DFT results

compound	symmetry	measured	functional	remark	result
Ta8MoN15	No. 12	-	r2SCAN meta-GGA	-	shear modulus of elasticity 105 GPa; modulus of elasticity in tension 276 GPa
Pb3Bi2S6	No. 166	-	r²SCAN+rVV10	-	E_form -0.56 eV/atom
Li2CdSiTe4(010)	No. 31	-	r²SCAN+rVV10	-	E_surf 0.26 J/m²
Cu5AlS4	No. 82	-	r2SCAN meta-GGA	-	E_form -0.38 eV/atom
VGaGe	Fdd2	-	r²SCAN+rVV10	-	density ρ 7.37 g/cm^3; E_hull (compound itself excluded from the hull) 84 meV/atom; cohesive energy Ec 4.22 eV/atom; Fermi-level density of states 0.31 per eV per atom
Ti5TaC2N4	Cmmm	-	r2SCAN meta-GGA	-	shear modulus of elasticity 213 GPa; modulus of elasticity in tension 516 GPa
VO(HCO2)2	No. 90	-	r²SCAN+U+rVV10	the magnetic order is undecided	net spin moment 0.10 μB/atom
PdSe	No. 84	band gap = 0.2 eV (B34, polycrystal, thermal gap, n-type)	HSE06 hybrid DFT	-	calculated Eg^dir 0.69 eV; bandgap calculated with spin–orbit coupling (SOC) 0.28 eV
Ba3VSe5	P-3c1	-	r²SCAN+rVV10	-	E_form -1.89 eV/atom
Cr11V4O24	No. 146	-	HSE06 hybrid DFT	-	largest atom-resolved magnetic moment 2.43 μ_B; volume magnetization μ0M 0.12 T; lowest energy among non-FM spin configurations, referenced to FM -31 meV per magnetic atom
Na2B4N5H	No. 62	-	r2SCAN meta-GGA	-	density ρ 2.03 g/cm^3; E_hull (compound itself excluded from the hull) 28 meV/atom; cohesive energy Ec 5.44 eV/atom
Ni3RhTe2	No. 99	-	r2SCAN meta-GGA	-	shear modulus of elasticity 18 GPa; modulus of elasticity in tension 53 GPa